Formula, System, Functional, Remark, Result
"hydroxylated (-111) face of monoclinic-phase HfO2 with singly coordinated OH at 2.3 nm⁻², bridging OH at 2.3 nm⁻² and molecular H2O at 2.3 nm⁻²", "band of the torsion of OH2 bonded to Hf (3 modes per cell), simulation cell of 1.3 nm²", r²SCAN+rVV10, such values missed their lab check in r2SCAN+rVV10, intensity-weighted average harmonic wavenumber 541 cm⁻¹; harmonic frequency with H replaced by D 393 cm⁻¹
anatase (titanium dioxide), "hydrogen in an interstitial position (H_i), charge +1, Cs symmetry, local vibrational mode: the highest of 2, mainly a stretch of O-H", RPBE at r²SCAN's lattice, -, harmonic vibrational frequency 3508 cm⁻¹